First-principles data

| Compound | Symmetry | Method | ΔE_mix vs. Cm Sn6Si5C and Cm Ge6Si5C [meV per atom] |
|---|---|---|---|
| monoclinic C1 Ge1 Si5 Sn5 | Cm | DFT (PBEsol) | 21.18 |